Simulation summary

## In2Se3S2 [Cm]
HSE06+D3(BJ) results
remark: doubtful: it includes the strain energy of another functional's geometry
In$_2$Se$_5$–In$_2$S$_5$ mixing energy (C2/m endmembers as reference): 34.74 meV per atom